{"compound": "CaSc2CSn", "space_group": "P4/mmm", "method": "LAK", "density of states within about 0.2 eV of the Fermi energy [states/eV per atom]": 0.114}
{"compound": "Ba6MgHg", "space_group": "I4/mmm", "method": "vdW-DF-C09", "minimum optical phonon frequency ω_min at the Γ point (imaginary modes negative) [cm-1]": 33.82}
{"compound": "Mn-Co-Pd-Ni compound MnCo3Pd2Ni2", "space_group": "P-4m2", "method": "GGA-PBEsol", "magnetic moment [μB per atom]": 1.3}
{"compound": "TeAsBr", "space_group": "P3m1", "method": "PET-MAD-S 1.6+D3(BJ) (machine-learned potential)", "Voigt–Reuss–Hill shear modulus [GPa]": 15.61, "polycrystalline Young's modulus (Hill) [GPa]": 38.44, "C11 [GPa]": 63.38, "C12 [GPa]": 16.47, "C13 [GPa]": 11.18, "C33 [GPa]": 28.05}